DFT results

* β-Si3N4, substitutional sulfur impurity at the nitrogen site (SN), charge -2, spin 1/2, on the N site with 3 Si at a mean 1.74 Å, about C1 symmetry, nucleus: S with 2 Si at 2.21 to 2.22 Å, part of the defect, 2.21 Å from the atom with the most spin: PBEsol on HSE06 geometries (remark: this charge is never the stable one) ³³S NQCC 12.8 MHz, Voronoi atomic spin population ρ 0.133 electrons
* Si-I, defect pair of interstitial oxygen and sulfur on a lattice site (O_{i}–S_{Si}), charge +1, spin 1/2, about C1 symmetry, nucleus: S with 3 Si at 2.26 to 2.36 Å, part of the defect, 2.93 Å from the atom with the most spin: DD-PBE0 on HSE06 geometries ³³S NQCC 14.1 MHz, Voronoi atomic spin population ρ 0.056 electrons
* monoclinic ZnGaInO4 (P2/m), substitutional sulfur impurity at the oxygen site (SO), Ga and Zn ordered in rows, charge +1, spin 1/2, on the O site with 2 Ga and 2 Zn at a mean 2.03 Å, about Cs symmetry, nucleus: S with 2 Ga at 2.25 Å and 2 Zn at 2.27 to 2.46 Å, part of the defect and with the most spin: r²SCAN on HSE06 geometries (remark: this charge is never the stable one) ³³S NQCC -19.7 MHz, Voronoi atomic spin population ρ 0.480 electrons
* low quartz (SiO2), substitutional sulfur impurity at the oxygen site (SO), charge +1, spin 1/2, about C1 symmetry, nucleus: S with 2 Si at 2.17 to 2.18 Å, part of the defect and with the most spin: r²SCAN on HSE06 geometries ³³S NQCC -30.5 MHz, Voronoi atomic spin population ρ 0.789 electrons
* bixbyite In2O3, substitutional sulfur impurity at the oxygen site (SO), charge +1, spin 1/2, about C1 symmetry, nucleus: S with 4 In at 2.36 to 2.81 Å and 1 O at 2.38 Å, part of the defect and with the most spin: HSE06 (remark: this charge is never the stable one) ³³S NQCC -25.3 MHz, η_Q 0.06, Voronoi atomic spin population ρ 0.425 electrons, local s-channel spin population (PAW-sphere projection) 0.019 electrons, net p-electron spin within the atom's projector augmented-wave sphere 0.273 electrons, d contribution to the site's PAW-sphere spin magnetisation 0.003 electrons